Calculated properties

tetragonal Li<sub>2</sub>NbSe<sub>2</sub> [P-4m2, no. 115] was studied in WC, where its volume equals 21.0 Å^3/atom. monoclinic SnSi<sub>3</sub>C<sub>2</sub>Ge<sub>2</sub> [Cm, no. 8] (uniaxial strain ε = -1% along [001]) was studied in PBEsol, where its volume equals 16.5 Å^3/atom.